crystal; system; method; remark; result
aqueous oxidation of the Si-Si bond of SiH2(SiH3)-SiH3 (a cluster model of silicon) by H2O2 with F⁻; 3 more explicit waters, c(etchant) = 1 mol/L, etchant preassembled, oxidation in multiple steps; ωB97M-V/SMD//B3LYP-D4; "this method missed its lab check; the change with temperature is unreliable"; "ΔG‡(80 °C, largest rise from reactants or any earlier minimum) 114.8 kJ/mol; log10 of the pseudo-first-order Eyring rate constant per bond in s⁻¹ at 80 °C and 1 mol/L preassociated etchant -4.1"
the gas-phase reaction [Lu(OEt)3]2 → 2 Lu(OEt)3; -; a collision-limit estimate on r2SCAN-D4//PBE0-D3(BJ); not checked against measurements; "log10 k∞ (s⁻¹), upper bound, 200 °C -9.8; log10 k∞ (s⁻¹), upper bound, 300 °C -4.0; log10 k∞ (s⁻¹), upper bound, 400 °C 0.2"
Cu2O(100) with a bridging OH density of 5.6 nm⁻², as a model of the native oxide on Cu; "tetrakis(dimethylamido)hafnium adsorbed on a full inhibitor layer of acetylacetone (enol) (bound by Hacac + OH* → C5H7O2* + H2O; 2.8 per nm²), 1.43 nm² surface unit cell, gas-phase pressure of 10 Pa"; transition-state theory on optB88-vdW//r2SCAN+rVV10; "not checked against measurements; with estimated vibrations"; log10(equilibrium coverage) of the molecularly adsorbed species at 250 °C, as a fraction of sites and with reactions neglected -8.4
interstitial oxygen in low-density amorphous InGaZnO4 (5.24 g/cm³); charge -2, as an oxide ion, with O bonded to Zn at 1.96 Å, Zn at 2.00 Å, In at 2.10 Å; DFT (r2SCAN); a learned potential made the glass; "largest harmonic vibrational wavenumber with only the defect atoms free to move 494 cm-1; AIM charge q(O) of that atom -1.27 e"
third transition state in the aqueous cleavage of the Si-N bond of Si(OH)3-NH2 (a cluster model of silicon nitride) by F⁻; "4 further explicit waters, etchant at 1 mol/L, associative path; at this point: H transfer"; B3LYP-D4/C-PCM; -; "interatomic distance r(Si-N) for the bond to the departing group 2.000 Å; imaginary-mode frequency νi (magnitude) 651 cm-1"
cubic In2O3; Si_i, at the lowest point of the migration energy curve; hybrid DFT (HSE06); not checked against measurements; "lowest diagonal component of the elastic dipole tensor in its principal axes, for charge state +4 and a Fermi level at the valence band edge (positive if it swells the crystal) 24.7 eV; median eigenvalue of Pij for q = +4 and EF = Ev (positive = lattice expansion) 27.2 eV; most positive principal value of the elastic dipole tensor for charge state +4, Fermi level pinned at the VBM (positive for an expansive defect) 31.9 eV"
scission of the Si-N bond of Si(NH2)3-NHSi(NH2)3 (a Si3N4 model cluster) by OH⁻ in aqueous solution; 3 extra explicit H2O, [etchant] = 1 M, associative pathway; ωB97M-V/SMD//B3LYP-D4; this method missed its lab check; "electronic energy of the third intermediate (an adduct) with respect to the isolated reactants -17.9 kJ/mol; electronic energy of the fourth transition state relative to the separated reactants (Si-N breaks and 2 H transfers) -6.4 kJ/mol; electronic energy change from the isolated reactants to the product complex -96.1 kJ/mol"
gas-phase reaction CoCp(CO)2 → CoCp(CO) + CO; -; a collision-limit estimate on ωB97M(2)//PBE0-D3(BJ) with Lindemann falloff; "not checked against measurements; far from the other functionals; the products need a change of spin"; upper-limit log10 k (k in s⁻¹) at 300 °C with 100 Pa of N2 as bath gas -8.8
clean Ge(100)-p(2×2) with buckled dimers; "etch step (*Ge)2(*GeBr)GeBr → the surface without it + GeBr2(g) (GeBr2 leaving, with its neighbour's Br; once the site has reacted with 1 Br2), surface unit cell of 1.28 nm²"; r2SCAN+rVV10; the saddle covers only part of the step; "Ge-Br separation at the saddle point (bond formed in the reaction) 3.24 Å; germanium-bromine distance in the transition-state geometry, for the bond that breaks 3.19 Å; Ge-Ge distance at the transition state (a bond that the reaction breaks, shortest of 3) 2.43 Å; Ge-Ge distance at the transition state (a bond that the reaction breaks, longest of 3) 2.52 Å; lower bound on the magnitude of the transition-state imaginary frequency 86 cm-1"
CHF3 adsorbed on the fluorinated wurtzite ZnO(10-10) surface with a surface F density of 11.9 nm⁻²; coverage 0.75 × 10¹⁴ cm⁻², molecular state; ωB97M-V//r2SCAN+rVV10; "not checked against measurements; the surface is metastable, as it has a lower form"; E_ads (negative for stable adsorption) -0.38 eV
an O vacancy in a stack of amorphous Al2O3 between TiN(001) electrodes; 5.3 Å from the electrode's outer plane at interface 2, in the amorphous Al2O3, at a site bonded to 3 Al, 8.6×10¹³ per cm²; hybrid DFT (HSE06); "one site in one model; not checked against measurements"; "defect formation energy at the electrode Fermi level, referenced to O2 molecules 5.75 eV; E(O in the electrode on an inner N site, that N displaced towards or into the interface) − E(O at this site) 6.61 eV; scavenging energy for moving this site's O into an existing N vacancy in the electrode (negative = favourable) 1.72 eV; reaction energy for moving this site's oxygen atom to the nearer interface (negative = exothermic) 1.50 eV"
4H-CSi; B_C–Va_C complex, 4H polytype, charge 0, spin 1/2, on the quasi-cubic site of C and the quasi-cubic site of C, about C1 symmetry, nucleus: C with 4 Si at 1.86 to 1.90 Å, 1.86 Å from the atom with the most spin; hybrid DFT (HSE06); -; "smallest-magnitude principal value of the ¹³C hyperfine tensor 17.0 MHz; ¹³C hyperfine tensor eigenvalue with the second-largest absolute value 17.2 MHz; ¹³C hyperfine tensor eigenvalue with the largest absolute value 26.0 MHz; core contribution to A_iso(¹³C) -2.49 MHz"
Y-substituted wurtzite Al0.67Sc0.33N (4.17% cation-site substitution); fully relaxed, one Al30Sc16Y2N48 SQS, uniform switching through the layered hexagonal (P6_3/mmc) structure; DFT (LDA); -; Psp (half the switching charge along c) 103.1 μC cm⁻²
amorphous Nb2O5; one Ar atom, at one cell's bottleneck, in a ring of 6 Nb and 6 O atoms, centred 2.04 Å from the nearest atom of the undisturbed glass, closest contact Ar to O 2.71 Å; r2SCAN+rVV10; "a learned potential made the glass; bonds of the glass change"; "length of the jump through the saddle point 6.9 Å; maximum displacement of any glass atom between the initial and final states of the hop 0.6 Å; single-hop migration barrier from the shallower site (coarser settings) 0.91 eV; saddle-point energy of that single hop relative to its lower-energy endpoint (lower-precision settings) 1.01 eV"
amorphous SiO2 with 4.1 OH per nm²; "H2 adsorbed on a full inhibitor layer of (diethylamino)trimethylsilane (bound by SiMe3(NEt2) + H* → SiC3H9* + C4H11N; 2.8 per nm²), 1.45 nm² cell, gas at 10 Pa"; transition-state theory on rev-vdW-DF2//r2SCAN+rVV10; "r2SCAN+rVV10 missed its lab check on layers' densities and losses; one patch of a glass that a learned potential made; the slab has a lower form"; log10(equilibrium coverage) of the molecularly adsorbed species at 250 °C, as a fraction of sites and with reactions neglected -6.4
amorphous Ga-Zn oxide (Ga:Zn = 5:1); "O atom (neighbours Ga at 1.89 Å (which has 5 O), Ga at 1.89 Å (4 O), Ga at 1.92 Å (3 O); 2.62 Å from the defect) at an O vacancy holding one H (charge 0; as H on metal; the missing O was bonded to 3 Ga; nearest metals Ga at 1.3 Å, Ga at 1.7 Å, Ga at 2.8 Å, Ga at 3.3 Å and Ga at 3.5 Å)"; LAK on r2SCAN geometries; "a learned potential made the glass; this form is never the stable one in HSE06"; "s contribution to the local spin moment in the PAW sphere 0.005 electrons; p-orbital spin population in the atom's PAW sphere 0.050 electrons"